Computed values

GGA-PBE predicts that AlAs (R-3m) has a N(E) within ~0.2 eV of E$_{F}$ of 0.418 states/eV per atom and a ⟨v$_{F}$⟩ of 7.356 10⁵ m/s. GGA-PBE gives MoP$_{4}$Ta$_{2}$W (P3m1) a N(E) within ~0.2 eV of E$_{F}$ of 0.410 states/eV per atom. MS2 predicts that AgTe (F-43m) (using the AgSe cell parameters) has a N(E) within ~0.2 eV of E$_{F}$ of 0.620 states/eV per atom and a ⟨v$_{F}$⟩ of 7.543 10⁵ m/s. DFT-LDA predicts that C$_{2}$HfSi (Pmm2) has a N(E) within ~0.2 eV of E$_{F}$ of 0.361 states/eV per atom and a ⟨v$_{F}$⟩ of 6.137 10⁵ m/s. r²SCAN gives TaPtTe4 (P2/m) a N(E) within ~0.2 eV of E$_{F}$ of 0.561 states/eV per atom. GGA-PBE predicts that N$_{5}$Ti$_{2}$Zr$_{3}$ (C2/m) has a N(E) within ~0.2 eV of E$_{F}$ of 0.411 states/eV per atom. rVV10 gives Nb4Te3 (R-3m) a N(E) within ~0.2 eV of E$_{F}$ of 1.157 states/eV per atom. RPBE predicts that Co$_{4}$GeP (P-6m2) has a N(E) within ~0.2 eV of E$_{F}$ of 0.890 states/eV per atom.